DFT results

OCH₃ bound to hydroxylated α-Al₂O₃(0001), areal density of bridging OH 15.3/nm², undissociated, 0.73 molecules/nm²
functional: r2SCAN+rVV10
net Bader charge on the adsorbate: -0.07 e
vacuum level shift on adsorption: 0.27 eV
magnitude of the adsorbate's Hirshfeld spin moment: 0.90 μB

amorphous Ta2O5 with 4.7 OH per nm², reaction O-H* + AlMe2(OiPr) → O-AlMe(OiPr)* + CH4 (first ligand exchange), 1.27 nm² cell
functional: r2SCAN+rVV10
remark: not checked against measurements; one patch of a glass that a learned potential made
adsorption energy before reaction (negative if bound): -2.57 eV
reaction energy (from the separated reactants to the separated products): -3.46 eV
reaction energy (from the separated reactants to the adsorbed products, before desorption): -3.72 eV
desorption energy of the gaseous product: 0.26 eV

β-Ga₂O₃ [C2/m, No. 12], H–Ca complex (Hᵢ–Ca_Ga), net charge 0, gallium site of coordination number 6, defect symmetry C1
functional: DFT-r2SCAN
bond length H-O (at the defect, 80-site cell, one k-point): 1.006 Å
distance H···O (to the nearest acceptor that the defect's H faces, 80-site cell, one k-point): 1.607 Å
net spin moment: 0 μB

amorphous InGaZnO4 (cooled at 3 K/ps), O atom (of a hydroxyl; neighbours Zn at 1.97 Å (which has 4 O), Zn at 1.99 Å (5 O); H at 0.972 Å; 0.97 Å from the defect) at interstitial H (charge +1; as a hydroxyl; nearest metals Zn at 2.4 Å, Zn at 2.5 Å, In at 2.7 Å, Ga at 2.7 Å and Zn at 2.8 Å)
functional: LAK ΔSCF on r2SCAN geometries
remark: a learned potential made the glass; includes a lasting rearrangement of the glass; without the cell's charged background, about 0.2 eV higher per unit of positive charge
core-level O 1s binding-energy shift (relative to its element's mean in the defect-free film): 1.48 eV

single gas-phase pair of neutral La and Pt atoms, lowest-energy state found, with respect to the isolated atoms
functional: scalar-relativistic Hartree-Fock
remark: not checked against measurements
interaction energy (0.4 Å apart): 9175.7 eV
interaction energy (0.45 Å apart): 6413.7 eV
interaction energy (0.5 Å apart): 4635.2 eV
interaction energy (0.6 Å apart): 2569.2 eV
interaction energy (0.7 Å apart): 1478.3 eV
interaction energy (0.8 Å apart): 889.9 eV

H2O impurity (one molecule, intact or as two OH) in amorphous 10:1:1 In-Ga-Zn oxide, at a site beside a void where it rests at charge 0 as two hydroxyls, with O bonded to In at 2.15 Å, In at 2.17 Å, and O bonded to In at 2.22 Å, In at 2.23 Å, In at 2.25 Å, Fermi level at the conduction band minimum, against water vapour
functional: DD-PBE0
remark: a learned potential made the glass; not checked against measurements, and a related check on crystals missed; without dispersion; one site in one model
formation energy (charge 0): -1.47 eV

bare Mo(110) surface relative to amorphous Ta₂O₅ with 4.7 OH nm⁻², initial uptake of MoOF4 with no inhibitor, precursor supplied at 10 Pa
functional: transition-state theory on rev-vdW-DF2//r2SCAN+rVV10 (no better than guessing on published processes)
remark: this method missed its lab check on sticking probabilities; first steps on ideal surfaces, not a film's selectivity; one patch of a glass that a learned potential made; the slab has a lower form; this approach missed its lab check on selectivity; uptake on Mo(110) may be too high
log10 of the uptake rate on Mo(110) over that on Ta2O5 (250 °C): 0.0
log10 of the uptake rate on Mo(110) over that on Ta2O5 (400 °C): 0.0
log10 of the uptake rate on Mo(110) over that on Ta2O5 (550 °C): 0.2

hydrogenated amorphous silicon carbon nitride (SiCN:H) with 39 at.% H (model composition Si₃₆N₂₂C₂₈H₅₄), reaction Si-H + H2 → Si-H + H2 of one molecule with one Si-H bond, for a single site chosen for its low-energy product, bond length 1.46 Å, the Si under attack bound to 1 H and 3 N and the departing H to 1 Si
functional: r2SCAN+rVV10
remark: the glass is a bond-switching model
calculated gap of the cell at Γ (before the molecule comes): 4.08 eV
calculated gap of the cell at Γ (with the molecule beside it, before it reacts): 4.09 eV
calculated gap of the cell at Γ (at the transition state): 3.15 eV
calculated gap of the cell at Γ (in the product): 4.08 eV

a free-standing (100) film of 3 cation layers cut from tetragonal (P42/nmc) HfO2, indexed on a 3.6 × 3.6 × 5.2 Å cell, bare
functional: r2SCAN+rVV10
remark: not checked against measurements; the film left that phase as it relaxed, and what it became depends on the search
excess stress per face along the cell's 5.16 Å edge (positive if tensile): 0.48 N/m
excess stress per face perpendicular to the cell's 5.16 Å edge (positive if tensile): 3.94 N/m
magnitude of the shear excess stress per face along the cell's 5.16 Å edge: 0.02 N/m

Ru(0001), with a quarter layer of O in hcp hollows (2×2), reaction H2S → SH* + H* (dissociative adsorption), 1.01 nm² cell
functional: RPBE//r2SCAN+rVV10
remark: r2SCAN+rVV10 missed its lab check on barriers
activation barrier (from the adsorbed state): 0.44 eV
transition-state energy (relative to the separated reactants): -0.14 eV
reverse barrier: 0.11 eV

fragmentation of a free PbBr molecule into Pb⁺ + Br⁻ by inelastic electron scattering
functional: r2SCAN-D4//ωB97X-D3(BJ)
remark: not checked against measurements
thermochemical threshold energy at 0 K: 6.71 eV

NiSi₂, densely packed step exposing a triangular microfacet (step B) on the (111) facet, fluorite structure, unreconstructed, terrace ending in a whole Si-Ni-Si layer, one layer high, from the vicinal (221) surface with terraces 11.0 Å wide, lowest-energy edge termination in PBEsol at midway chemical potentials, whose least coordinated atom is Ni with 6 neighbours, stoichiometric, mean over the Si atoms with 7 neighbours within 2.80 Å
functional: DFT-PBEsol
outward displacement from the bulk site (normal to the vicinal surface): -0.02 Å
mean change in its bond lengths from the bulk: -0.8 %

c-BN, Mo interstitial defect, at the chemical-potential limit giving the lowest formation energy, Δμ(Mo) = 0 eV (elemental reference)
functional: r2SCAN with HSE06 band edges
remark: a lower state may be missing; an unsure finite-size correction; not checked against measurements
formation energy with Fermi level at valence band top (charge +4): 12.14 eV
formation energy with Fermi level at valence band top (charge +3): 12.04 eV
formation energy with Fermi level at valence band top (charge +2): 13.71 eV

tetragonal SrTiO3 [I4/mcm], vacancy of O next to a vacancy of Sr, charge +1, spin 1/2, on the O site with 4 Sr and 2 Ti at a mean 2.49 Å, about C1 symmetry, nucleus: Sr with 12 O at 2.64 to 2.96 Å, 2.94 Å from the atom with the most spin
functional: PBEsol on HSE06 geometries
remark: this charge is never the stable one; some of the distortion may be the host's own
quadrupole coupling eQVzz/h of ⁸⁷Sr: -17.5 MHz
net spin on the atom (in its Voronoi cell): -0.002 electrons

H⁻ formation from gaseous PH₂Br by electron-induced ion-pair dissociation, leaving PHBr⁺
functional: ωB97M-V//ωB97X-D3(BJ)
remark: not checked against measurements
thermochemical threshold energy at 0 K: 11.35 eV

substrate-free MoS₂ monolayer with sulfur vacancies on 1/16 of its top-face S sites and adsorbed H₂O, undissociated, 0.72 molecules/nm²
functional: RPA@PBEsol//r2SCAN+rVV10
remark: not checked against measurements
adsorption energy (negative if bound): -0.13 eV

the reaction HfNF* → HfF* + N* on Hf/N-terminated HfN(100)
functional: RPBE//rev-vdW-DF2
remark: this method puts whole depositions too far uphill; the program warned about an electronic state
reaction energy (each species adsorbed separately): 2.61 eV

single gas-phase pair of neutral Hf and Ta atoms, lowest-energy state found, with respect to the isolated atoms
functional: scalar-relativistic PBE0
remark: not checked against measurements
interaction energy (0.4 Å apart): 9978.4 eV
interaction energy (0.45 Å apart): 6944.8 eV
interaction energy (0.5 Å apart): 4894.4 eV
interaction energy (0.6 Å apart): 2495.3 eV
interaction energy (0.7 Å apart): 1330.3 eV
interaction energy (0.8 Å apart): 748.1 eV

bare W(110), triisobutylaluminium adsorbed, 1.48 nm² cell, gas at 10 Pa
functional: transition-state theory on optB88-vdW//r2SCAN+rVV10
remark: not checked against measurements
log10 of the equilibrium fractional coverage by the intact molecule, ignoring reactions (250 °C): 0.0

second transition state in the aqueous cleavage of the Si-N bond of Si(OH)3-N(CH3)2 (a cluster model of SiCN) by acid hydrolysis with H3O⁺, 3 further explicit waters, etchant at 1 mol/L, associative path; at this point: Si-N breaks and 4 H transfers
functional: B3LYP-D4/C-PCM
Si-N distance (bond to the leaving group): 2.437 Å
magnitude of the imaginary frequency: 162 cm-1

freestanding (001)-oriented ZrO₂ thin film 8 cation layers thick, cut from the ferroelectric orthorhombic Pca2_1 phase, polar along c, 1×2 lateral cell, O²⁻ excess on the positive face and equal deficit on the negative face, each 1 per 53 Å²
functional: r2SCAN+rVV10
remark: not checked against measurements
mean bond length in cation layer 7 (counted from the polarization's positive face): 2.139 Å
mean bond length in cation layer 8 (counted from the polarization's positive face): 2.080 Å

otherwise bare GaN(112̄0), reaction C2H5* + H* → C2H6(g) (recombinative desorption) at two bonded surface atoms (Ga-C2H5 and N-H), 1.14 nm² surface cell
functional: r2SCAN+rVV10
C-H distance at the transition state (a bond that the reaction forms): 1.45 Å
Ga-C distance at the transition state (a bond that the reaction breaks): 2.16 Å
N-H distance at the transition state (a bond that the reaction breaks): 1.36 Å
lower bound on the transition state's imaginary frequency: 1586 cm-1

amorphous gallium-zinc oxide (1:5 Ga:Zn), Zn atom (neighbours O at 1.90, 1.91, 1.96 and 2.03 Å; nearest metal Zn at 2.81 Å; 4.6 Å from the defect) at an O vacancy (charge +1; the missing O was bonded to 2 Ga and 1 Zn; nearest metals Ga at 1.8 Å, Ga at 2.0 Å, Zn at 2.6 Å, Zn at 3.0 Å and Zn at 3.4 Å)
functional: DFT-r2SCAN
remark: not checked against measurements; a learned potential made the glass; the isotropic part lacks core polarization; this form is never the stable one in HSE06
isotropic ⁶⁷Zn hyperfine coupling: 15.6 MHz
principal ⁶⁷Zn hyperfine value (smallest in size): 13.3 MHz
principal ⁶⁷Zn hyperfine value (middle in size): 14.5 MHz
principal ⁶⁷Zn hyperfine value (largest in size): 19.0 MHz

reaction MoCp2Cl2* + SiH3* → MoCp2Cl* + SiH3Cl* on Mo(110)
functional: rev-vdW-DF2
remark: this method missed its lab check; the barrier may be far too high, as the path may not begin at the reactant's lowest pose; only an estimate, as no saddle converged
activation barrier from the separately adsorbed reactants: 1.76 eV